Task: estimate the r2SCAN+rVV10 result for SnHgAg2TeSe3 (Cm).
Answer: net magnetic moment 0.00 μB/atom

Q: What does r2SCAN+rVV10 give for RbTlBi2Se4 (R-3m)?
A: The volume is 30.6 Å³/atom.